DFT results

a-SiO2 with a surface OH coverage of 4.1 per nm², reaction Mo(CO)6 → Mo(CO)5* + CO at a full inhibitor layer of (dimethylamino)trimethylsilane (bound by SiMe3(NMe2) + H* → SiC3H9* + C2H7N; 2.8 per nm²), less one molecule per cell,, 1.45 nm² supercell, gas pressure 10 Pa
functional: transition-state theory on ωB97M-V//r2SCAN+rVV10
remark: not checked against measurements; one patch of a glass that a learned potential made; the slab has a lower form; with estimated vibrations
log10(net TOF / s⁻¹) at 150 °C, without competing reactions: -8.2
log10(net TOF / s⁻¹) at 250 °C, without competing reactions: -6.6
log10(net TOF / s⁻¹) at 350 °C, without competing reactions: -5.5